We ran PBEsol ΔSCF on r2SCAN+rVV10 geometries on a surface Rh atom (bonded to 9 Rh, and to C of the adsorbate; 0.1 Å above the adsorbate-free surface's top heavy atom) beside intact adsorbed CF3 on adsorbate-free Rh(111) (coverage 1.01 per nm²) (remark: its lab check passed, but had no case like this) and found that its Rh 3d5/2 core-level binding energy relative to E$_{F}$ (calibrated against one experimental peak) is 307.18 eV and its rhodium 3d5/2 core-electron binding energy shift (ΔCEBE) from the same level in the substrate is -0.04 eV.